First-principles data

## HfO2 in the orthorhombic Pbcn structure with 12.5% Bi on the cation sublattice and 3.12% charge-compensating vacancies on the O sublattice, stress-free, one quasi-random Hf28Bi4O62 cell
r²SCAN+rVV10 results
effective coordination number of Bi: 5.1
mean bond length of Bi: 2.267 Å
effective coordination number of Hf: 5.7
mean bond length of Hf: 2.078 Å
effective coordination number of O: 2.8
mean bond length of O: 2.090 Å

## ZrO2:Bi (12.5 cat%) in the monoclinic P21/c phase with compensating V_O on 3.12% of sites, stress-free, one quasi-random Zr28Bi4O62 cell
r²SCAN+rVV10 results
remark: the monoclinic phase is strongly distorted
effective coordination number of Bi: 5.2
mean bond length of Bi: 2.259 Å
effective coordination number of Zr: 6.4
mean bond length of Zr: 2.133 Å
effective coordination number of O: 3.3
mean bond length of O: 2.145 Å